First-principles data

According to HSE06, Li2Sb (P-62c, no. 190) (r2SCAN structure) (remark: this method found a gap on its coarse mesh, which may be false) has a product ρλ of resistivity and mean free path (constant mean free path, along a) of 332 ×10⁻¹⁶ Ω m², a product ρλ of resistivity and mean free path (constant mean free path, along c) of 21.8 ×10⁻¹⁶ Ω m² and a product ρλ of resistivity and mean free path (constant mean free path, from the conductivity's mean over directions) of 57.8 ×10⁻¹⁶ Ω m². According to HSE06, W2NiB2 (Immm, no. 71) (r2SCAN structure, axes a < b < c) has a product ρλ of resistivity and mean free path (constant mean free path, along a) of 17.8 ×10⁻¹⁶ Ω m², a product ρλ of resistivity and mean free path (constant mean free path, along b) of 20.7 ×10⁻¹⁶ Ω m², a product ρλ of resistivity and mean free path (constant mean free path, along c) of 19.8 ×10⁻¹⁶ Ω m² and a product ρλ of resistivity and mean free path (constant mean free path, from the conductivity's mean over directions) of 19.3 ×10⁻¹⁶ Ω m². At the PBEsol level, NiPdP (P-62m, no. 189) (r2SCAN structure) shows a product ρλ of resistivity and mean free path (constant mean free path, along a) of 12.3 ×10⁻¹⁶ Ω m², a product ρλ of resistivity and mean free path (constant mean free path, along c) of 11.6 ×10⁻¹⁶ Ω m² and a product ρλ of resistivity and mean free path (constant mean free path, from the conductivity's mean over directions) of 12.1 ×10⁻¹⁶ Ω m². At the HSE06 level, Li2CdPb (Fm-3m, no. 225) (r2SCAN structure) shows a product ρλ of resistivity and mean free path (constant mean free path) of 11.8 ×10⁻¹⁶ Ω m². According to PBEsol, rock-salt lanthanum monotelluride (r2SCAN structure) (remark: without dispersion, so weakly bound layers or chains may lie too far apart) has a product ρλ of resistivity and mean free path (constant mean free path) of 14.1 ×10⁻¹⁶ Ω m². At the LAK level, ZrCuGe (Pnma, no. 62) (r2SCAN structure, axes b < a < c) shows a product ρλ of resistivity and mean free path (constant mean free path, along a) of 14.3 ×10⁻¹⁶ Ω m², a product ρλ of resistivity and mean free path (constant mean free path, along b) of 24.6 ×10⁻¹⁶ Ω m², a product ρλ of resistivity and mean free path (constant mean free path, along c) of 25.4 ×10⁻¹⁶ Ω m² and a product ρλ of resistivity and mean free path (constant mean free path, from the conductivity's mean over directions) of 20.0 ×10⁻¹⁶ Ω m². According to PBEsol, Mo5Ge3C (P63/mcm) (r2SCAN structure) has a product ρλ of resistivity and mean free path (constant mean free path, along a) of 21.7 ×10⁻¹⁶ Ω m², a product ρλ of resistivity and mean free path (constant mean free path, along c) of 9.36 ×10⁻¹⁶ Ω m² and a product ρλ of resistivity and mean free path (constant mean free path, from the conductivity's mean over directions) of 15.1 ×10⁻¹⁶ Ω m². At the HSE06 level, Ca2MgPt2 (Immm, no. 71) (r2SCAN structure, axes a < b < c) shows a product ρλ of resistivity and mean free path (constant mean free path, along a) of 13.3 ×10⁻¹⁶ Ω m², a product ρλ of resistivity and mean free path (constant mean free path, along b) of 13.4 ×10⁻¹⁶ Ω m², a product ρλ of resistivity and mean free path (constant mean free path, along c) of 19.1 ×10⁻¹⁶ Ω m² and a product ρλ of resistivity and mean free path (constant mean free path, from the conductivity's mean over directions) of 14.8 ×10⁻¹⁶ Ω m².